LDA predicts that ZnCdPbO3 (space group P4mm, No. 99) (under 3 GPa) has a volume of 13.8 Å³/atom.
PBE+U gives EuGeS3 (space group P-1, No. 2) a volume of 26.5 Å³/atom.